{"formula": "clean α-Al2O3(0001)", "case": "surface Al atom (bonded to 5 O; 1.5 Å below the adsorbate-free surface's top heavy atom; one of 2 alike) beside reacted WCl6 (split into Cl5OW (with O from the slab, on Al) and Cl (on Al)), at a coverage of 0.73/nm²", "xc": "HSE06 ΔSCF on r²SCAN+rVV10 geometries", "remark": "its lab check passed, but had no case like this; other products may be lower", "Al 2p3/2 binding energy shift relative to the substrate peak [eV]": 0.02}
{"formula": "bare α-quartz SiO2(0001), closed by siloxane bridges", "case": "Al atom (bonded to 3 Cl, and to O of the surface) of intact adsorbed AlCl3, at a coverage of 0.70/nm²", "xc": "PBEsol ΔSCF on r²SCAN+rVV10 geometries", "remark": "not checked against measurements", "ΔBE(Al 2p3/2) vs. gas-phase AlCl3 (reference Al bonded to 3 Cl) [eV]": -1.85}